[r2SCAN+U shifted to the HSE06 gap] BaEr₂CoO₅ in Immm: refractive index at 589 nm (along a) = 2.08, refractive index at 589 nm (along b) = 2.05, refractive index at 589 nm (along c) = 2.07
[r2SCAN+rVV10 shifted to the HSE06 gap] AsSe₆IF₆ in P2/c: refractive index at 589 nm (at 47° from a) = 2.36, refractive index at 589 nm (along b) = 2.63, refractive index at 589 nm (at 17° from c) = 3.10
[HSE06] Ba₃SiO₅ (tribarium silicate) in I4/mcm: calculated least direct gap = 5.04 eV, calculated band gap with spin-orbit coupling = 4.98 eV
[r2SCAN] Ca₃La₃(BO₃)₅ in P6₃mc: elastic constant (C11) = 221 GPa, elastic constant (C12) = 88.3 GPa, elastic constant (C13) = 70.8 GPa, elastic constant (C33) = 192 GPa, elastic constant (C44) = 52.7 GPa